transition-state theory on rev-vdW-DF2//r2SCAN+rVV10 (no better than guessing on published processes) gives the initial uptake of MoOF4 with no inhibitor on pristine Pt(111) compared to a-SiO2 with a surface OH density of 4.1 per nm² (precursor pressure of 10 Pa) (remark: this method missed its lab check on sticking probabilities; first steps on ideal surfaces, not a film's selectivity; one patch of a glass that a learned potential made; the limits are for a further step that takes 1 s or no time; the slab has a lower form; this approach missed its lab check on selectivity) a lower limit of log10 of the uptake rate on Pt(111) over that on SiO2 (250 °C) of -19.3, a lower limit of log10 of the uptake rate on Pt(111) over that on SiO2 (400 °C) of -17.5, a lower limit of log10 of the uptake rate on Pt(111) over that on SiO2 (550 °C) of -16.3, a upper limit of log10 of the uptake rate on Pt(111) over that on SiO2 (250 °C) of -9.3, a upper limit of log10 of the uptake rate on Pt(111) over that on SiO2 (400 °C) of -7.0 and a upper limit of log10 of the uptake rate on Pt(111) over that on SiO2 (550 °C) of -5.5.